InMoO4 (Cmmm); r2SCAN+U; Gibbs free energy of OH adsorption 0.15 eV; overpotential for the oxygen evolution reaction (OER) 1.56 V; Gibbs free energy change for converting adsorbed OH to adsorbed O 0.60 eV; absolute deviation of ΔG_O − ΔG_OH from 1.6 eV 1.00 eV